First-principles data

orthorhombic KMg₃In₂ in Immm; r2SCAN; reflectivity at 450 nm: 66 %; reflectivity at 550 nm: 63 %; reflectivity at 633 nm: 57 %; reflectivity at 650 nm: 56 %
orthorhombic Hf₃NiRh₂Ga₂Al in Amm2; r2SCAN; gallium electric field gradient (V_zz): 4.20 ×10²¹ V/m²; EFG asymmetry parameter η at the Ga site: 0.80; Ga quadrupolar coupling constant C_Q (absolute value): 17.4 MHz; highest zero-field quadrupole resonance frequency of the Ga nuclei: 9.56 MHz; aluminum electric field gradient (V_zz): 1.07 ×10²¹ V/m²; EFG asymmetry parameter η at the Al site: 0.93
rhombohedral KNa₂LaBr₆ in R3; r²SCAN+rVV10; Bader partial charge averaged over K sites: 0.85 e; Bader partial charge averaged over Na sites: 0.88 e; Bader partial charge averaged over La sites: 2.03 e; Bader partial charge averaged over Br sites: -0.77 e
trigonal CdBiSb in P3m1; r²SCAN+rVV10; ε_2^inter(3 eV): 7.5; ε_2^inter(5 eV): 2.1
Ti6CuGa in P4/mmm; r2SCAN; largest magnetic moment from the spin density integrated over an atomic sphere: 0.66 μB
Sr3MnSi2O8 in P-3m1; r²SCAN+U; largest magnetic moment from the spin density integrated over an atomic sphere: 4.24 μB
Ca3Cr2Si3O12 in Ia-3d; r²SCAN+U; Bader partial charge averaged over Ca sites: 1.61 e; Bader partial charge averaged over Cr sites: 1.94 e; Bader partial charge averaged over Si sites: 3.30 e; Bader partial charge averaged over O sites: -1.55 e
DyErO2Te in P21/m; HSE06 (remark: 4f levels left out); calculated smallest direct gap: 3.18 eV; calculated E_gap with SO coupling: 2.49 eV; calculated smallest same-k valence-to-conduction gap with SOC: 3.09 eV
orthorhombic La₃SnAs in Pnma; r²SCAN+rVV10; lanthanum 5d density of states at the Fermi energy per eV per lanthanum atom: 0.92; lanthanum 4f density of states at the Fermi energy per eV per lanthanum atom: 0.062; tin 5s density of states at the Fermi energy per eV per tin atom: 0.006; tin 5p density of states at the Fermi energy per eV per tin atom: 0.11; arsenic 4s density of states at the Fermi energy per eV per arsenic atom: 0.011; arsenic 4p density of states at the Fermi energy per eV per arsenic atom: 0.078
SrLaCuSe3 in Pnma; r²SCAN+rVV10; mean atomic volume: 24.9 Å³ per atom
cubic Ni₉S₈ in Fm3̄m; r2SCAN; ΔE_f: -0.44 eV per atom
C20H15NO in P-1; r²SCAN+rVV10; ΔE_f: -0.02 eV per atom
ScMn4Ge6 in I-42m; r2SCAN; ΔE_f: -0.07 eV per atom
tetragonal Sr₂MgAg₃In₄ in P4̄m2; r2SCAN; ε_2^inter(3 eV): 7.1; ε_2^inter(5 eV): 3.9
Rb3Ag2PbCl9 in P-3m1; r²SCAN+rVV10; DOS at the Fermi level (SOC included): 0.34 per eV per atom
tetragonal Sc₂CoAl₈ in P4/mmm; r2SCAN; Bader partial charge averaged over Sc sites: 1.29 e; Bader partial charge averaged over Co sites: -4.19 e; Bader partial charge averaged over Al sites: 0.20 e